DFT results

## orthorhombic LaMgON [Pca2$_{1}$, #29]
r²SCAN shifted to the HSE06 gap results
computed optical absorption onset relative to E$_{g}$: 0.10 eV
lowest photon energy with direct absorption coefficient α$_{dir}$ ≥ 10 μm⁻¹: 3.65 eV
direct optical absorption coefficient α at λ = 589 nm: 0.00 per μm
ideal solar cell efficiency for a 0.5 μm thick absorber with direct absorption only: 9.7 %